Simulation summary

oxygen vacancy near the SiO2/Si(001) interface, 0.0 Å into the Si from interface 1, total charge 0, reaction: Si-Si + HF → Si-F + H-Si / HISS (remark: one path at one site in one model; an end point may not be fully relaxed; the path dips below its end; not checked against measurements) / EFS − E(site⁰) − E(HF, gas) -0.12 eV